DFT results

* fluorite-type NiSi$_2$, -2.25% (110) biaxial strain: PBEsol computed E$_g$ 0.0 eV